{"compound": "thermal Ru ALD on Ru(10-15) using sequential pulses of CpRu(CO)2Et, O3 and H2", "system": "doses: 10 Pa for 2 s then 100 Pa for 10 s then 100 Pa for 10 s, with 5 s purges", "method": "a mean-field microkinetic model on optB88-vdW//rev-vdW-DF2 (worse than guessing on published processes)", "remark": "this model missed its lab check; every site acts as a step edge in the model; the precursor already loosens a ligand as it lands; the model has no sink for the precursor's carbon, so any that stays limits growth; no growth of Ru; that may be false, as this functional puts deposition too far uphill", "net Ru growth per cycle (100 °C) [atoms/nm²]": 0.00}
{"compound": "thermal ALD of RuSi on Ru/Si-terminated CsCl-type RuSi(110) from Ru(C6H6)(chd), then SiH3CH3", "system": "doses: 10 Pa for 2 s then 100 Pa for 10 s, with 5 s purges, chd: 1,3-cyclohexadiene", "method": "a mean-field microkinetic model on rev-vdW-DF2 (worse than guessing on published processes)", "remark": "this model missed its lab check; growth from the precursor alone may be false; the model has no sink for the precursor's carbon, so any that stays limits growth; no growth of RuSi, with solid C favoured; that may be false, as this functional puts deposition too far uphill; not yet steady", "net Ru growth per cycle (100 °C) [atoms/nm²]": 0.00, "net Si growth per cycle (100 °C) [atoms/nm²]": 0.0056, "net Ru growth per cycle (400 °C) [atoms/nm²]": 0.00, "net Si growth per cycle (400 °C) [atoms/nm²]": 0.0073}